Rb2Na2Cd2TeSe3 in Pm; r²SCAN; volume: 32 Å³ per atom
Zr$_2$ScN$_3$ in P-3m1, #164; r²SCAN; formation energy: -2.1 eV per atom
CuRhZrSi$_2$(100) slab in I-4m2, #119, film thickness 5.6 Å; r²SCAN; work function: 4.5 eV
L12 Ni3Ge in Pm-3m, Sn substituting for Ge, 1 in 8; SOGGA; substitution energy: 0.7 eV